TASK predicts that an O vacancy near the interface of SiO2 on polar Al0.25Ga0.75N surfaces (interface 1, a-SiO2 on the metal face of Al0.25Ga0.75N(0001), 1.0 Å into the SiO2) (remark: one site in one model; a metastable level in HSE06; the same calculation in HSE06 missed its lab check) has a transition level above valence band of Al0.25Ga0.75N (+1/0) of 1.54 eV.